Computed values

crystal, space group, system, functional, remark, defect formation energy relative to the lowest-energy Mg site at the Al-rich limit where a native defect becomes spontaneous [eV], defect formation energy relative to the lowest-energy Mg site at the Ti-rich limit where a native defect becomes spontaneous [eV], "E_f − E_f,min for Mg sites at mid-range chemical potentials [eV]"
tetragonal titanium trialuminide (Al3Ti), "I4/mmm, no. 139", "substitutional magnesium impurity at the titanium site, D0_22 structure", RPBE, not checked against measurements, 0.00, 1.27, 0.07